First-principles data

When a sheet of ordered In₀.₅Ga₀.₅Se (Cm, no. 8) (number of layers: 2) is calculated with PBE+D3(BJ), the m_e* is 0.15 m0.
When TaAsO₅ (C2/c, no. 15) is calculated with GGA-PBE, the m_e* is 0.74 m0.
We ran revTPSS on a sheet of Bi₂Sb₂S₃Te₃ (C2/m, no. 12) (thickness 1 layer) and found that its m_e* is 0.13 m0.
When Si₃GeSn₂ (Imm2, no. 44) is calculated with GGA-PBE (remark: doubtful: the gap is so narrow that the bands may be inverted), the m_e* is 0.25 m0.
We ran GGA-PBE on Al4P3As (R3m) and found that its m_e* is 0.33 m0.
When the scandium aluminum gallium nitride Sc₃AlGaN₅ (Cmcm, no. 63) is calculated with r²SCAN, the m_e* is 0.28 m0.
We ran GLLB-SC on the tin platinum sulfide SnPtS₄ (P2/m, no. 10) and found that its m_e* is 0.49 m0.
When SnGeSi₄ (Imm2, no. 44) is calculated with GGA-PBE, the m_e* is 0.29 m0.
When a sheet of ordered GaTe₀.₅Se₀.₅ (R3m, no. 160) (thickness 1 layer) is calculated with GGA-PBE, the m_e* is 0.16 m0.
We ran GGA-PBEsol on LaSi₂NbO₈ (I-4m2, no. 119) (remark: doubtful) and found that its m_e* is 3.29 m0.
When In₅GaAl₂P₆As₂ (Cm, no. 8) is calculated with GGA-PBE, the m_e* is 0.06 m0.
When In₃Ga₃Se₅Te (Cm, no. 8) is calculated with PBE+D3(BJ), the m_e* is 0.08 m0.
When Sb₄Se₃TeS₂ (Cm, no. 8) is calculated with PBE+D3(BJ), the m_e* is 0.25 m0.
We ran GGA-PBE on stannite Cu₂ZnGeS₄ and found that its m_e* is 0.12 m0.
We ran GGA-PBE on ScBS2O (Cc) and found that its m_e* is 1.88 m0.
We ran LAK on Sn₂Pt₂S₇Se (Cm, no. 8) and found that its m_e* is 0.52 m0.
We ran vdW-DF2 on TaVNb2O10 (Pm) (remark: doubtful: it relaxed to a cell whose proportions differ from the given one's by over 8%) and found that its m_e* is 2.06 m0.
When Al3InB2N6 (P1) is calculated with PBE+D3(BJ), the m_e* is 0.44 m0.
We ran r2SCAN+D3(BJ) on a sheet of Sb₂Se₂Te (R-3m, no. 166) (thickness 1 layer) and found that its m_e* is 0.12 m0.
We ran PBE+D3(BJ) on a sheet of BiSbS₃ (P2₁/m, no. 11) (number of layers: 2) and found that its m_e* is 0.16 m0.
We ran GGA-PBEsol on Cu3In2AlO6 (C2/m) and found that its m_e* is 0.51 m0.
When WMoSSe₃ (Cm, no. 8) is calculated with PBE+D3(BJ) (remark: doubtful), the m_e* is 0.56 m0.
When HfSnGeSiO₈ (P-1, no. 2) is calculated with GGA-PBEsol, the m_e* is 0.32 m0.
We ran r²SCAN on the magnesium cadmium sulfide MgCd₂S₃ (Cm, no. 8) and found that its m_e* is 0.21 m0.
We ran mBJ on the indium gallium aluminum nitride In₃Ga₂AlN₆ (Cm, no. 8) and found that its m_e* is 0.20 m0.
We ran GGA-PBE on the cesium strontium antimonide Cs₅Sr₂Sb₃ (I4/mmm, no. 139) (remark: doubtful: the gap is so narrow that the bands may be inverted) and found that its m_e* is 0.19 m0.
We ran r²SCAN on Al₃NP₂ (Pm, no. 6) and found that its m_e* is 0.57 m0.
We ran GGA-PBE on YAlF6 (P4/mmm) and found that its m_e* is 0.55 m0.
When SnSiGe4N8 (C2/m) is calculated with GGA-PBEsol, the m_e* is 0.22 m0.
When a sheet of BiSbSeTe₂ (P2₁/m, no. 11) (number of layers: 2) is calculated with r2SCAN+rVV10, the m_e* is 0.10 m0.
We ran PBE+D3(BJ) on the zinc gallium sulfide ZnGa₂S₄ (R-3m, no. 166) and found that its m_e* is 0.19 m0.
When B₂PN (Cm, no. 8) is calculated with GFN1-xTB (tight binding), the m_e* is 0.64 m0.